Task: estimate the rev-vdW-DF2//r2SCAN+rVV10 result for a rearranged form of bare C54-TiSi2(001), after adsorbing 7.7 O per nm² (1.57 nm² cell) (remark: a rebuilt layer, which a real surface needn't reach).
Answer: WF 4.93 eV and ΔΦ relative to the unmodified surface 0.35 eV